GeSb2Se4 (space group R3m) by vdW-DF => calculated widest gap near the Fermi level 0.354 eV, calculated gap between filled and empty levels 0.354 eV
Ti3SnO8 (space group C222) by PBE => volume 12.4 Å³/atom
Cu2Sb-type MnAlGe (space group P4/nmm), (100) surface, 3.8 Å film by PBEsol => density of states within about 0.2 eV of the Fermi level 0.855 states/eV per atom, spin polarisation near the Fermi level -34.62 %, largest spin moment on one atom 2.850 μB
Pd2Rh(100) surface (space group No. 12), 6.7 Å thick film by PBE => density of states within about 0.2 eV of the Fermi level 2.793 states/eV per atom
Sn8PdCu (space group No. 21) by SCAN => density of states within about 0.4 eV of the Fermi level 0.383 states/eV per atom
Cu5Ni(100) surface (space group No. 12), 18.4 Å thick film by PBE => work function 4.76 eV
L12 Pd3Pt (space group Pm-3m) by PBE (remark: doubtful) => density of states within about 0.4 eV of the Fermi level 1.611 states/eV per atom
GaIn5N6 (space group P3m1), neutral In interstitial, 36-atom cell, from the pure elements by PET-OMat-S (machine-learned potential) => defect formation energy 3.85 eV